DFT results

| compound | case | method | remark | result |
|---|---|---|---|---|
| amorphous Ga-Zn oxide (Ga:Zn = 1:1) | Zn atom (neighbours O at 1.89, 1.94, 1.97 and 2.09 Å; nearest metal Zn at 2.90 Å; 3.49 Å from the defect) at an O vacancy (charge +2; the missing O was bonded to 1 Ga and 3 Zn; nearest metals Ga at 2.1 Å, Zn at 2.7 Å, Zn at 2.8 Å, Zn at 2.9 Å and Ga at 3.2 Å) | r2SCAN | such values missed their lab check; a learned potential made the glass; includes a lasting rearrangement of the glass | ⁶⁷Zn quadrupole coupling constant (C_Q) 16.3 MHz; asymmetry parameter η of the electric field gradient tensor 0.17 |
| amorphous Ga-Zn oxide (Ga:Zn = 1:5) | Zn atom (bonded to 4 O; 3.64 Å from the defect) at interstitial H (charge -1; as H on metal; nearest metals Zn at 1.6 Å, Zn at 1.7 Å, Zn at 3.1 Å, Zn at 3.5 Å and Ga at 3.5 Å) | LAK on r²SCAN geometries | such values missed their lab check; a learned potential made the glass; usually not the lowest form at this charge; includes a lasting rearrangement of the glass | ⁶⁷Zn quadrupole coupling constant (C_Q) -15.4 MHz |
| amorphous multicomponent oxide with In, Ga and Zn cations in a mole ratio of 1:1:2 | Zn atom (bonded to 4 O; 3.18 Å from the defect) at an O vacancy (charge +2; the missing O was bonded to 2 In and 2 Zn; nearest metals Zn at 2.3 Å, In at 2.3 Å, In at 2.4 Å, Zn at 2.9 Å and Zn at 3.2 Å) | LAK on r²SCAN geometries | such values missed their lab check; a learned potential made the glass; includes a lasting rearrangement of the glass | ⁶⁷Zn quadrupole coupling constant (C_Q) 26.2 MHz |
| amorphous multicomponent oxide with In, Ga and Zn cations in a mole ratio of 1:1:4 | Zn atom (bonded to 4 O; 2.35 Å from the defect) at an O vacancy holding one H (charge -1; as H on metal; the missing O was bonded to 1 In and 2 Zn; nearest metals Zn at 1.6 Å, Zn at 1.8 Å, In at 1.8 Å, Zn at 2.8 Å and In at 2.9 Å) | HSE06 on r²SCAN geometries | such values missed their lab check; a learned potential made the glass; metals trap two of the electrons, and in HSE06 such forms are almost never as stable as charge +1 | ⁶⁷Zn quadrupole coupling constant (C_Q) 13.3 MHz |